Task: estimate the PBEsol (partly with r2SCAN force constants) + T-matrix and Boltzmann transport result for interstitial Mn in alpha-aluminum(III) oxide in R-3c, rhombohedral (defect charge +3, spin moment 2 μB, concentration 1·10²⁰ cm⁻³, neglecting scattering by free electrons and holes) (remark: the same calculation in r2SCAN missed its lab check on dopants that give free carriers; the defect's scattering is probably a little low; leaves out scattering by the defect's spin or reorientation).
Answer: lattice thermal conductivity perpendicular to the c axis at 300 K 26.5 W m-1 K-1 and κL ∥ c at 300 K 26.8 W m-1 K-1

Q: What does GGA-PBEsol give for the band of the antisymmetric Si-C stretch of CH3 bonded to Si (mixed with the rock of CH3 bonded to Si; 2 modes per cell) at the reacting site after the step Si-H* + SiMe3(NMe2) → Si-SiMe3* + HNMe2 on H-saturated Si(100)-2×1 (two H per dimer, one on each Si) (cell area 1.2 nm²) (remark: not checked against measurements; the product may have lower forms; rough, from few k-points)?
A: The IR band intensity per simulation cell (sum over both field directions parallel to the surface) is 13 km/mol.

Task: estimate the r2SCAN-D4/SMD//B3LYP-D4 result for Ga–P bond cleavage in GaCl2(H2O)-PH2 (a cluster model of GaP) by H3PO4 in aqueous solution (with 3 extra explicit water molecules and 1 M etchant, route where the new group first attaches to the metal) (remark: this method missed its lab check; in ωB97M-V/SMD it lies below a neighboring minimum, so is no barrier from that side; includes the metal's uptake of water; the metal may hold too few waters).
Answer: ΔG(TS3, Ga–P cleavage) vs. separated reactants at 25 °C -7.5 kJ/mol

Q: What does transition-state theory on HSE06-D3(BJ)//r2SCAN+rVV10 with a CCSD(T) cluster correction give for the etch step (*O)3Si(OH) + H2O(g) + H2O(g) → (*O)2Si(OH)2 + *OH + H2O(g) (H2O breaking the Si-O back bond, with a second H2O as the proton's relay) on α-quartz SiO2(10-10) surface with 7.6 vicinal Si-OH groups per nm² (1.31 nm² surface cell) (remark: r2SCAN+rVV10 missed its lab check on barriers; a lower path may exist; the products lie above the transition state)?
A: The log10 of the forward rate constant (s⁻¹) at 25 °C, starting from the adsorbed reactant is -30.3, the log10 of the forward rate constant (s⁻¹) at 250 °C, starting from the adsorbed reactant is -12.0 and the log10 of the forward rate constant (s⁻¹) at 600 °C, starting from the adsorbed reactant is -2.2.

Q: What does r²SCAN give for interstitial B in rhombohedral IGZO in R3m, rhombohedral (ordered structure, +3 charge state)?
A: The shortest B–In interatomic distance is 2.52 Å and the spring constant for stretching between boron and the closest indium atom is 5.8 eV/Å².

Task: estimate the rev-vdW-DF2//r2SCAN+rVV10 result for the reaction Ni* + 2 Cl* + H2(g) → NiHCl(g) + HCl(g) at the added Ni atom (originally bonded to 4 Cl) on NiCl2(10-14) with one added NiCl2 unit (1.44 nm² cell) (remark: r2SCAN+rVV10 missed its lab check on which materials etch).
Answer: overall reaction energy, normalised to the number of atoms removed 2.67 eV

Task: estimate the B3LYP-D4/C-PCM result for the first intermediate in the aqueous cleavage of the Si-O bond of SiF3-OTi(OH)3 (a cluster model of a silicate of Ti) by F⁻ (3 further explicit waters, etchant at 1 mol/L, associative path; at this point: adduct).
Answer: Si–O distance to the leaving group 1.637 Å

Task: estimate the r²SCAN result for substitutional Na on the Zn site in sphalerite (zinc monosulfide) (charge -1, atom: S with 3 Zn at 2.28 Å and 1 Na at 2.55 Å, 2.6 Å from the defect).
Answer: ground-state Bader charge of S -1.02 e and defect-induced change in the Bader charge on sulfur -0.08 e

Q: What does r2SCAN with semicore states give for an In atom (bonded to 6 O at 2.10 to 2.25 Å) in amorphous In-Ga-Zn oxide (In:Ga:Zn = 2:1:3) (defect-free, quenched sample 5) (remark: such values missed their lab check, which had only other elements; a learned potential made the glass)?
A: The C_Q (e²qQ/h) of ¹¹⁵In is 139 MHz.

Q: What does ωB97M-V/SMD//B3LYP-D4 give for Si–Br bond scission via acid hydrolysis with H3O⁺(aq) in the post-halogen-etch silicon model cluster Si(SiH3)3–Br (plus 2 explicit H2O, etchant conc. 1 M, proceeding associatively) (remark: this method missed its lab check; the change with temperature is unreliable; rough, as its top isn't a saddle; probably too high, as the hydronium must stay beside the bond)?
A: The effective activation Gibbs energy at 80 °C (maximum rise above the lowest preceding minimum, reactants included) is 85.2 kJ/mol, the log10 of the pseudo-first-order Eyring rate constant per bond in s⁻¹ at 80 °C and 1 mol/L etchant is 0.3, the effective activation Gibbs energy at 160 °C (maximum rise above the lowest preceding minimum, reactants included) is 98.5 kJ/mol and the log10 of the pseudo-first-order Eyring rate constant per bond in s⁻¹ at 160 °C and 1 mol/L etchant is 1.1.

Task: estimate the PBEsol on HSE06 geometries result for B on Al's site next to Ca on Al's site in wurtzite AlN in P63mc (charge 0, spin 1/2, about Cs symmetry, nucleus: Al with 4 N at 1.88 to 1.90 Å, 4.59 Å from the atom with the most spin, mean of 2 alike) (remark: the isotropic part lacks core polarization).
Answer: ²⁷Al isotropic hyperfine coupling constant 2.84 MHz and ²⁷Al anisotropic hyperfine constant b (A∥ = a + 2b) 1.42 MHz

Task: estimate the harmonic transition-state theory on r2SCAN+rVV10//rev-vdW-DF2 result for the reaction AlH2(CH3)* → AlH2* + CH3* on Al/Ru-terminated RuAl(110) (remark: the same calculation in rev-vdW-DF2 missed its lab check on barriers; the barrier may be far too high, as the path may not begin at the reactant's lowest pose; no saddle, as the path falls straight to the products; the slab's lower magnetic state isn't used).
Answer: log10 of the reverse rate constant in s⁻¹ at 300 °C, per site at unit coverages 8.5 and log10 of the reactive sticking probability at 300 °C 0.0